We ran DFT-HSE06 on N-doped amorphous Ga-Zn-O (one N_O, Ga:Zn = 5:1) (O site, pre-defect bonds 1.81/1.92 Å to Ga and 2.02 Å to Zn, EF = EC, vs. ½N2 and ½O2) (remark: a learned potential made the glass; not checked against measurements, and a related check on crystals missed; a single hole may be bound too weakly; one site in one model) and found that its E_f (q = 0) is 4.48 eV.

We ran r2SCAN on r2SCAN+rVV10 geometries on a free-standing slab model of the anatase (I41/amd) TiO2 (101) surface containing 6 cation layers ((2×1) surface supercell, unpassivated, 2 Lu_Ti + 1 V_O per 39 Å², dopants in the top cation layer) (remark: not checked against measurements) and found that its solution energy (taking up bixbyite Lu2O3 and giving off rutile TiO2) is 0.881 eV per Lu and its change in vacuum-level offset upon doping (face nearer the dopants minus far face) is -1.05 eV.

We ran DFT-r2SCAN on an O atom (bonded to 1 In and 3 Ga; 3.71 Å from the defect) at interstitial H (charge -1; as H on metal; nearest metals Ga at 1.5 Å, Ga at 2.5 Å, Ga at 3.0 Å, Ga at 3.1 Å and Ga at 3.3 Å) in amorphous indium-gallium oxide (1:2 In:Ga) (remark: not checked against measurements; a learned potential made the glass; usually not the lowest form at this charge; without the cell's charged background, about 0.2 eV higher per unit of positive charge; with the core hole its sign may differ) and found that its ΔEB(O 1s, initial state) with respect to the pristine-film O average is -0.36 eV and its O 1s BE shift (initial state only, same atom, defective minus pristine) is -0.33 eV.

We ran DFT-r2SCAN on an O atom (bonded to 3 In; 3.34 Å from the defect) at an O vacancy (charge 0; the missing O was bonded to 4 In; nearest metals In at 2.0 Å, In at 2.2 Å, In at 2.5 Å, In at 2.5 Å and In at 3.4 Å) in am-In2O3 (remark: not checked against measurements; a learned potential made the glass; it may ionize in a larger cell; with the core hole its sign may differ) and found that its ΔEB(O 1s, initial state) with respect to the pristine-film O average is -0.19 eV and its O 1s BE shift (initial state only, same atom, defective minus pristine) is 0.41 eV.